| formula | symmetry | system | functional | remark | result |
|---|---|---|---|---|---|
| Co2PdCu2 | C2/m | spins parallel | PBEsol | - | mean atomic volume 11.7 A^3/atom |
| alpha-O | C2/m | +1% uniaxial strain along [010] | PBEsol+SOC | doubtful: a reported test of magnetic order or of stability may not show what is said of it | magnetic moment per atom 1.00 Bohr magnetons per atom |
| CdHfN2 | I4_1/amd | - | r²SCAN | - | ΔEf -0.97 eV/atom |
| Hf5S2Se6Te2 | P3m1 | +2.4% biaxial strain in the (0001) plane | v2-sregTM | - | computed energy band gap 0.00 eV |
| SrCaO2 | P-3m1 | - | HSE06 | - | ΔEf -2.74 eV/atom |
| VCr2CoRh4 | I4/mmm | at 3 GPa | PBEsol | doubtful | relative volume change -1.171 % |
| C12H4I4O2S4 | P-1 | at 2 GPa | r²SCAN+rVV10 | - | lowest zone-centre optic mode frequency (negative when imaginary) 45.84 cm⁻¹ |
| V4ZnAlC2 | P-6m2 | - | r²SCAN+D3(BJ) | - | average DOS within approximately ±0.2 eV of the Fermi level 0.598 states/eV per atom |
| Mo4Co3Ir3 | P3m1 | - | PBEsol+DMFT | - | max. long-lived d moment (PM state) 0.863 μ_B; maximum instantaneous local moment of a d shell 1.777 μ_B; quasiparticle mass enhancement 1.724 |
| In2Te3 | Cmc2_1 | -0.5% biaxial strain in the (001) plane | rev-vdW-DF2 | - | ΔE vs. the undeformed cell 0.315 meV per atom; mean in-plane stress (negative in compression) -0.282 GPa |
| ZrC12 | Fm-3m | on the lattice of ZrB12 | r²SCAN | - | average DOS within approximately ±0.4 eV of the Fermi level 0.476 states/eV per atom |
| HfPo | Fm-3m | - | OFR2 | doubtful | mean carrier speed at the Fermi energy 5.230 10⁵ m/s |